Computed values

HSE06+D3(BJ)//r²SCAN+rVV10 gives a 6-atom Co cluster on α-cristobalite SiO2(101) with 4.9 Cl per nm² (lowest form found, unreacted with the surface) (remark: the same calculation in r2SCAN+rVV10 missed its lab check; rests on an intact structure that is metastable against reacting with the surface) a cluster binding energy per atom with respect to atoms in vacuum (> 0 if bound) of 1.67 eV and a ΔE of fission into supported clusters of size 4 and 2 of 3.08 eV.